Q: What does r2SCAN give for an ordered alloy with silicon at a site fraction x = 1/8 on the phosphorus sublattice of indium phosphide (No. 216) (electrically neutral F-43m cell of In8P7Si, shear loading along [11-2] on (111), fully relaxed apart from the imposed shear)?
A: The E_strain at shear strain γ = 1.4% is 0.3 meV/atom, the E_strain at shear strain γ = 3.5% is 1.8 meV/atom, the E_strain at shear strain γ = 7% is 7.1 meV/atom, the E_strain at shear strain γ = 10.5% is 16.0 meV/atom, the E_strain at shear strain γ = 14% is 28.4 meV/atom and the E_strain at shear strain γ = 17.5% is 44.0 meV/atom.

Task: estimate the r2SCAN result for an ordered alloy with arsenic at a site fraction x = 1/16 on the ruthenium sublattice of ruthenium (No. 194) (electrically neutral P-6m2 cell of Ru15As, tensile test along [0001], fully relaxed apart from the imposed strain) (remark: run without spin, though a magnetic state lies lower at the highest stress).
Answer: strain energy at 11.1% tensile strain 189.8 meV/atom, strain energy at 12.5% tensile strain 227.4 meV/atom and strain energy at 15% tensile strain 291.4 meV/atom